Simulation summary

r2SCAN+D3(BJ) run on orthorhombic SiGeS₄ (space group Pbcm), 2 + 2 superlattice finished: computed electronic band gap = 2.46 eV
DFT-LDA run on MoSTe, sheet finished: computed electronic band gap = 1.18 eV
r2SCAN+rVV10 run on SbGaSe₂S, 2D sheet, two layers, turned 180°, Se over Sb finished: computed electronic band gap = 0.54 eV
GGA-PBE run on hexagonal ScInGa₂O₆ (space group P6̄m2), 2 + 2 superlattice finished: computed electronic band gap = 1.43 eV
GGA-PBEsol run on tetragonal GeSiO₄ (space group I4₁md) finished: computed electronic band gap = 3.01 eV
r2SCAN+rVV10 run on tetragonal LiBiTe₂ (space group I4₁/amd) finished: computed electronic band gap = 0.45 eV
HSE run on WSeTe, 2D sheet, two layers, turned 180°, Se over a hollow finished: computed electronic band gap = 1.30 eV
PBE+D3(BJ) run on CdInAlS4, sheet, two layers, parallel, S over a deeper S finished: computed electronic band gap = 0.86 eV
vdW-DF-cx run on monoclinic HfZrCl₈ (space group P2), 1 + 1 superlattice finished: computed electronic band gap = 3.49 eV
GGA-PBE run on monoclinic Ca₂SrMgSi₂ (space group P2₁/c), 2 + 2 superlattice (remark: doubtful: the gap is so narrow that the bands may be crossed or inverted) finished: computed electronic band gap = 0.13 eV
GGA-PBE run on tetragonal WCo₂Al (space group P4/mmm) finished: computed electronic band gap = 0.00 eV
GGA-PBE run on trigonal MgCdZn₂S₄ (space group P3m1), 1 + 1 superlattice finished: computed electronic band gap = 1.77 eV